Computed values

| Compound | Symmetry | Case | Functional | ρ0λ along c [10⁻¹⁶ Ω m²] |
|---|---|---|---|---|
| LaIn₂Al₂ | I4/mmm, No. 139 | - | PBEsol | 11.75 |
| LaRu₂Al₂ | I4/mmm, No. 139 | on the lattice of LaRu2Ga2 | PBEsol | 9.260 |